When an O atom (bonded to 2 In, 1 Ga and 1 Zn; to 2 In and 1 Ga without the defect; 3.50 Å from the defect) at interstitial H (charge -1; as a hydroxyl; nearest metals Ga at 2.5 Å, In at 2.7 Å, In at 2.9 Å, In at 2.9 Å and Zn at 3.0 Å) in amorphous InGaZnO4 is calculated with LAK on r2SCAN geometries (remark: such values missed their lab check; a learned potential made the glass; it may ionize in a larger cell; metals trap two of the electrons, and in HSE06 such forms are almost never as stable as charge +1; includes a lasting rearrangement of the glass; the sign means little, as η is near 1), the nuclear quadrupole coupling constant C_Q of ¹⁷O is 3.35 MHz.